Calculated properties

crystal  system  functional  remark  result
zinc-blende-type GaN alloyed with Er at a cation fraction of 41.7%  stress-free, one quasi-random Ga28Er20N48 cell  r2SCAN+rVV10  -  effective coordination number of Ga 4.0; mean bond length around Ga 1.979 Å; effective coordination number of Er 4.0; mean bond length around Er 2.211 Å; effective coordination number of N 3.6; mean bond length around N 2.042 Å
wurtzite-type GaN with calcium substituted on 16.7% and tantalum on 8.33% of the cation sites  stress-free, one quasi-random Ga36Ca8Ta4N48 cell  r2SCAN+rVV10  -  effective coordination number of Ga 3.9; mean bond length around Ga 1.956 Å; effective coordination number of Ca 4.0; mean bond length around Ca 2.264 Å; effective coordination number of Ta 3.9; mean bond length around Ta 1.949 Å
wurtzite GaN with Y on 8.33% of the cation sites  (0001) film at +3% biaxial strain, one quasi-random Ga44Y4N48 cell  r2SCAN+rVV10  -  effective coordination number of Ga 4.0; mean bond length around Ga 1.980 Å; effective coordination number of Y 4.1; mean bond length around Y 2.240 Å; effective coordination number of N 3.9; mean bond length around N 1.989 Å
wurtzite GaN with Y on 33.3% of the cation sites  (0001) film at -2% biaxial strain, one quasi-random Ga32Y16N48 cell  r2SCAN+rVV10  -  effective coordination number of Ga 4.0; mean bond length around Ga 1.960 Å; effective coordination number of Y 4.0; mean bond length around Y 2.218 Å; effective coordination number of N 3.6; mean bond length around N 2.007 Å
h-BN-like Ga0.75Sc0.25N with 2.08% La substitution on the cation sublattice, layers constrained to be planar  stress-free, one quasi-random Ga35Sc12LaN48 cell  r2SCAN+rVV10  -  effective coordination number of Ga 3.9; mean bond length around Ga 1.989 Å; effective coordination number of Sc 4.6; mean bond length around Sc 2.119 Å; effective coordination number of La 4.7; mean bond length around La 2.329 Å
gallium- and vanadium-doped TiO2 anatase (1 Ga and 1 V in place of titanium in 8 formula units)  lowest arrangement found, stress-free, space group P-42m  r2SCAN+rVV10  not checked against measurements  effective coordination number of Ga 6; max. Ga displacement from ideal site 0.00 Å; mean bond distance around V 1.867 Å; shortest V bond length 1.843 Å; effective coordination number of V 5.9; max. V displacement from ideal site 0.00 Å
h-BN-like GaN with 50% Sc substitution on the cation sublattice, layers constrained to be planar  clamped to the wurtzite phase's (0001) plane at 0% biaxial strain, one quasi-random Ga24Sc24N48 cell  r2SCAN+rVV10  -  effective coordination number of Ga 3.3; mean bond length around Ga 1.907 Å; effective coordination number of Sc 4.3; mean bond length around Sc 2.075 Å; effective coordination number of N 3.6; mean bond length around N 1.981 Å